Calculated properties

Within PBEsol + Boltzmann transport with a constant mean free path, Td-WTe2 (r2SCAN structure, axes a < b < c) (remark: the same calculation in r2SCAN missed its lab check; without dispersion, so weakly bound layers or chains may lie too far apart; its Fermi surface is small, so slight doping could change this greatly; so anisotropic that a polycrystal's value can lie far from the mean) is found to have a 1/(e·abs(mean RH)) at 295 K of 0.130 ×10²² cm⁻³ and a Hall mobility at 295 K normalized to a 1 nm mean free path of 3.01 cm² V⁻¹ s⁻¹. The etch step (*O)2SiF(OH) + HF(g) + HF(g) → (*O)2SiF2 + HF(g) + H2O(g) (HF replacing OH, with a second HF as the proton's relay) on OH-covered amorphous SiO2 (4.1 nm⁻²) (at a site where one Si atom starts bonded to F at 1.59, O at 1.59, O at 1.61, O at 1.63 Å, 1.45 nm² cell) was studied in transition-state theory on ωB97M-V//r²SCAN+rVV10 with a CCSD(T) cluster correction (remark: r2SCAN+rVV10 missed its lab check on barriers; one patch of a glass that a learned potential made; one site of one small amorphous model; the products lie above the transition state; the reference surface relaxed to a lower form; the surface is metastable, as it has a lower form), where its log10 of the rate constant (s⁻¹) from the adsorbed state at 25 °C equals -1.1, its log10 of the rate constant (s⁻¹) from the adsorbed state at 250 °C equals 4.4 and its log10 of the rate constant (s⁻¹) from the adsorbed state at 600 °C equals 7.2. Within PBE0-D3(BJ) on r²SCAN+rVV10 geometries, the reaction Hf-O + H2 → Hf-H + H-O of one molecule with one Hf-O bond in amorphous-phase HfO2 (lowest found in a search over such bonds) (remark: barely checked against measurements; a learned potential made the glass; probably about 0.2 eV too low, to judge by coupled cluster on molecules; the search is unsure in glasses with a metal; the attacked bond doesn't fully break; a higher saddle may lie on the way) is found to have a reaction barrier measured from the free molecule and the empty glass of 0.56 eV. As_Mo in 3R-MoS2 was studied in r²SCAN+rVV10 with HSE06 band edges (remark: this method missed its lab check on levels), where its zero-phonon line for electron capture in charge state 0 equals 1.13 eV, its lattice reorganization energy λ (e⁻ capture, initial q = 0) equals 0.05 eV and its emission linewidth at room temperature for electron capture by the 0 charge state equals 0.12 eV.